{"compound": "V2Cr3Si3(010) surface", "space_group": "Ibam", "method": "r2SCAN meta-GGA", "vacuum work function [eV]": 4.0}